Simulation summary

r2SCAN on HSE06 geometries run on bixbyite In2O3, Se-for-O substitution, charge +1, spin 1/2, about C1 symmetry, nucleus: In with 5 O at 2.09 to 2.24 Å and 1 Se at 2.90 Å, 2.9 Å from the atom with the most spin (remark: this charge is never the stable one; the isotropic part lacks core polarization) finished: isotropic ¹¹⁵In hyperfine coupling a = 38.3 MHz, axial ¹¹⁵In hyperfine coupling b (A∥ = a + 2b) = 11.8 MHz